ωB97M-V//r2SCAN+rVV10 run on AlN(0001), with NH2 on three in four of the top Al atoms and NH3 on the rest, reaction N-H* + MoO2Br2 → N-MoO2Br* + HBr, 1.00 nm² cell (remark: not checked against measurements; the adsorbed by-product has given its proton to another atom; the polar slab has an unscreened field) finished: reaction energy to the adsorbed products, relative to the separated reactants = -0.38 eV, energy of desorption of the volatile product = 0.60 eV
PBEsol run on tetragonal (P42/nmc) HfO2 with Ge on 18.8% of the cation sites, stress-free, one quasi-random Hf26Ge6O64 cell (remark: not checked against measurements; the tetragonal cell is distorted, and is tetragonal only on average) finished: shortest pseudocubic lattice parameter = 4.979 Å, intermediate pseudo-cubic cell parameter = 5.024 Å, pseudocubic long-axis length = 5.243 Å
PBEsol on r2SCAN+rVV10 geometries run on anatase TiO₂:Y,W (2 Y and 1 W at Ti sites, 8-formula-unit cell), lowest in energy of the arrangements tried, cell shape and volume relaxed, space group P1, parent anatase cell axes with a ≤ b (remark: this method missed its lab check; the anatase cell is partly reconstructed) finished: a-axis high-frequency permittivity ε∞ = 5.45, ε∞ along b = 5.66, c-axis electronic dielectric constant = 4.99
ωB97M-V//r2SCAN+rVV10 run on a-SiO₂ slab with 4.1 surface OH per nm², reaction O-[C8H11O2Si]* + MoO2Cl2 → O-MoOCl2(O[C8H11O2Si])* at a full inhibitor layer of trimethoxy(phenyl)silane (bound by SiPh(OMe)3 + H* → SiC8H11O2* + CH4O; 2.1 per nm²), less one molecule per cell,, 1.45 nm² periodic slab model (remark: not checked against measurements; one patch of a glass that a learned potential made; the reference layer relaxed to a lower form; the slab has a lower form) finished: transition-state energy relative to the separated reactants = 0.91 eV, activation energy Ea referenced to the adsorbed state = 1.93 eV, reaction energy to the adsorbed products, relative to the separated reactants = -0.07 eV
r2SCAN+rVV10 run on clean ruthenium (0001) surface, reaction [C2H5O]* + Ru(dmbd)(CO)3 → [C2H5O]Ru(dmbd)(CO)2* + CO (Ru(dmbd)(CO)3 = tricarbonyl(2,3-dimethylbutadiene)ruthenium) at a full inhibitor layer of ethanol (bound by EtOH → C2H5O* + ½ H2; 5.7 per nm²), 1.57 nm² periodic slab model (remark: not checked against measurements; other bonds change too) finished: reaction energy to the adsorbed products, relative to the separated reactants = 0.78 eV
transition-state theory with Eckart tunneling on PBE0-D3(BJ)//ωB97X-D3(BJ) run on gas-phase oxidative addition of H₂O to Co(CO)₂(NO) to form CoH(OH)(CO)₂(NO) (remark: the same calculation in ωB97M-V missed its lab check on rates; spin-contaminated; may be far slower at low pressure) finished: common logarithm of the high-pressure limiting rate coefficient in cm³ molecule⁻¹ s⁻¹ at 100 °C = -33.9, common logarithm of the high-pressure limiting rate coefficient in cm³ molecule⁻¹ s⁻¹ at 200 °C = -29.5, common logarithm of the high-pressure limiting rate coefficient in cm³ molecule⁻¹ s⁻¹ at 300 °C = -26.6, common logarithm of the high-pressure limiting rate coefficient in cm³ molecule⁻¹ s⁻¹ at 400 °C = -24.5
HSE06 run on one Cl atom replacing one O atom in amorphous Ga-Zn oxide (Ga:Zn atomic ratio 1:5), O site, originally CN = 4 with r(O–Zn) = 1.96, 2.00, 2.02, 2.03 Å (remark: a learned potential made the glass; not checked against measurements; one site in one model) finished: ΔE_rxn of O vacancy filling (½Cl₂ reference, charge 0 → +1, EF = EC, negative when favored) = -2.06 eV, ΔE_rxn of O vacancy filling (½Cl₂ reference, charge +2 → +1, EF = EC, negative when favored) = -3.27 eV
ωB97M-V/SMD//B3LYP-D4 with no outer waters and a literature proton hydration energy run on the aqueous equilibrium [CeO(H2O)6]²⁺ ⇌ [Ce(OH)3(H2O)4]⁺ + H⁺ (remark: this method missed its lab check; the method's mean absolute error on like measurements is 4.1 log units) finished: −log Ka at 25 °C = 5.8, ΔG° of reaction at 25 °C = 33.2 kJ mol⁻¹
HSE06 run on wurtzite OZn, Mo_Zn, lowest-energy structure taken separately for each charge (remark: not checked against measurements) finished: charge-state transition level (3+/2+) referenced to the VBM = 1.09 eV, pressure coefficient of the (+3/+2) charge transition level with respect to the valence band edge = -39 meV/GPa, d[EC − ε(+3/+2)]/dP = 55 meV/GPa
DD-PBE0 run on interstitial hydrogen in amorphous indium zinc oxide (In:Zn = 1:1), 162-atom model no. 3, EF = E_CBM, chemical potential from ½H₂ (remark: a learned potential made the glass; not checked against measurements; includes a lasting rearrangement of the glass) finished: formation energy of a hydroxyl with two nearby trapped electrons at the most stable site in charge state -1 = 0.50 eV
HISS run on V_O with added N near the a-HfO₂/a-InGaZn₄O₇ interface, a-InGaZn₄O₇ side of interface 1, d = 2.7 Å (remark: one site in one model; shallow levels aren't counted; includes a wider rearrangement of the stack) finished: equilibrium trap charge state with EF at Ev of a-InGaZn₄O₇ = 3 e, defect charge state with the Fermi level at the conduction band edge of amorphous InGaZn₄O₇ = -1 e
transition-state theory on r2SCAN-D4//PBE0-D3(BJ) run on gas-phase reaction ZnCl(NHtBu) → ZnCl(NH2) + Me2C=CH2 (remark: not checked against measurements) finished: log10 k∞ (s⁻¹) at 200 °C = -15.2, log10 k∞ (s⁻¹) at 300 °C = -10.2, log10 k∞ (s⁻¹) at 400 °C = -6.7